Calculated properties

formula  space group  case  functional  remark  result
Ca2Pt4ZnSn3  P-4m2, no. 115  v_{Sn}^0 (4-fold site), 30-atom host supercell  r2SCAN  -  average nearest-neighbor outward relaxation at the defect site -0.808 Å; maximum atomic displacement in the host lattice 0.815 Å
HfPdNiAl  P63mc  Au substituting for Ni, 1 in 8  HISS  -  electronic DOS in a window of about ±0.4 eV centered on the Fermi energy 0.353 states/eV per atom
MnCo3  R-3m, no. 166  -  MACE-MPA-0 (machine-learned potential)  -  C44 65.06 GPa; νH 0.249; longitudinal acoustic velocity (polycrystalline average) 5.103 km s⁻¹; aggregate shear-wave velocity VS 2.948 km s⁻¹; Debye characteristic temperature from elastic data 435.8 K
TiPt2Cu(110) slab  P4/mmm, no. 123  4.6 Å thin film  optB88-vdW  doubtful: it includes the strain energy of another functional's geometry  E_surf 1.6 J m⁻²
ZrSnS2Te2  -  P_{S} (next to 2 Sn and 1 Zr) in a sheet, 1 of 12 replaced  HSE06  doubtful: this method may have relaxed the cell to another structure than the given one  energy of substitution 1.5 eV
ordered PtS0.75Se1.25  Pm, no. 6  sheet, 1-layer  HSE12s  doubtful  E_vac − E_CBM 4.3 eV
La2YSc  Cm, no. 8  v_{Sc}^0, 36-atom host supercell  HSE06  -  electronic DOS in a window of about ±0.4 eV centered on the Fermi energy 1.137 states/eV per atom
SrScAs(100) slab  I4/mmm, no. 139  8.7 Å thin film  r²SCAN+SOC  -  E_vac − EF 3.1 eV
Ta2CoSi2  C2/m, no. 12  Mn_{Co}, 1 of 6 replaced  r2SCAN  -  electronic DOS in a window of about ±0.4 eV centered on the Fermi energy 0.491 states/eV per atom
In4GaP4As(100) slab  I-4m2, no. 119  8.2 Å thin film  PBEsol  -  mean nearest-neighbour distance 2.483 Å; film thickness measured between the outermost atomic centers 6.959 Å; shortest interatomic distance 2.336 Å
CsCl-type PdAl  -  Pt_{Al}, 1 of 16 replaced  r2SCAN  -  lattice constant a 3.056 Å; average distance from the dopant site to its 8 nearest neighbors 2.804 Å; change in average atomic volume 0.417 %
HfZr2Pt3Al3  Amm2  -  PET-MAD-S 1.6 (machine-learned potential)  doubtful: it relaxed to a cell whose proportions differ from the given one's by over 8%  mean atomic volume 18 Å³ per atom
Mn2NiAl3  P4/mmm, no. 123  -  HISS  -  total magnetic moment per atom 1.1 μB/atom
YbCeSe3  Cmcm  (110) surface, 15.2 Å film  MS0  doubtful: it includes the strain energy of another functional's geometry  E_surf 0.8 J m⁻²
La4Pd3Ag  Pmm2, no. 25  Li_{Pd} (site 1 of 3), 1 of 12 replaced  r2SCAN  -  electronic DOS in a window of about ±0.4 eV centered on the Fermi energy 0.819 states/eV per atom
Ga7Te10  R32, no. 155  Zr_{Ga} (site 1 of 3), 1 of 14 replaced  HSE06  -  M_tot per cell 1 μ_B; largest atomic spin magnetic moment 0.636 μ_B
Sc4Ru7Ge6  Im-3m, no. 229  Si_{Ge}, 1 of 12 replaced  PET-OMAD-S (machine-learned potential)  -  energy of substitution -0.5 eV
CaMg5La2(100) slab  I4/mmm, no. 139  5.0 Å thin film  PET-OMAD-S (machine-learned potential)  doubtful: the cells may differ in a second way, such as a distortion that only some of them made, so their differences needn't come from the stated change  E_surf 0.6 J m⁻²
InGa4AsSb4(11-20) slab  R3m, no. 160  8.6 Å thin film  LDA  -  ionisation energy 4.8 eV
MgHfZn2  Fm-3m, no. 225  -  PET-OMat-S (machine-learned potential)  -  B0 82 GPa
Zr8C5N3  R-3m  -  r²SCAN+SOC  -  electronic DOS in a window of about ±0.4 eV centered on the Fermi energy 0.226 states/eV per atom
Ti3TaW4(100) slab  Cmm2, no. 35  7.9 Å thin film  r2SCAN  -  mean nearest-neighbour distance 2.617 Å; film thickness measured between the outermost atomic centers 6.378 Å; shortest interatomic distance 2.466 Å
delta-Al3Ni2  -  Zr_{Al} (6-fold site), 1 of 18 replaced  PBEsol  -  energy of substitution 1.3 eV
CaGeSeO6(11-20) slab  P312, no. 149  9.8 Å thin film  HSE06  -  E_surf 1.0 J m⁻²
PdNi3GeSi(11-20) slab  P3m1, no. 156  4.0 Å thin film  HSEsol  doubtful: it includes the strain energy of another functional's geometry  E_surf 1.9 J m⁻²
Rb2NiF5  P4/mmm, no. 123  Ba_{Rb}, 1 of 8 replaced  rMS-RPBEl  doubtful: it includes the strain energy of another functional's geometry  energy of substitution -3.7 eV
Zr2IrP(010) slab  P2_1/m, no. 11  5.7 Å thin film  r2SCAN  -  E_vac − EF 3.6 eV
HfGa2  Cmmm, no. 65  -  r2SCAN  -  ΔEf -0.5 eV/atom
2H-barium nickelate  P6_3/mmc, no. 194  Mo_{Ni}, 1 of 6 replaced  r²SCAN+rVV10  -  M_tot per cell 2 μ_B; largest atomic spin magnetic moment 0.772 μ_B
Sc2CuGe2  C2/m, no. 12  -  PBEsol  -  lowest zone-center optical phonon frequency (negative if imaginary) 87.04 1/cm
Hf2CrIn(110) slab  P4/mmm, no. 123  6.9 Å thin film  r2SCAN  doubtful  total magnetic moment per atom 0.6 μB/atom
Nb2Ni7  C2/m, no. 12  -  r2SCAN  -  lattice constant a 4.538 Å; b lattice parameter 7.999 Å; c lattice constant 6.169 Å; density 9.266 g/cm^3; mean nearest-neighbour distance 2.382 Å; ∠(a, c) of the conventional cell 107.2 deg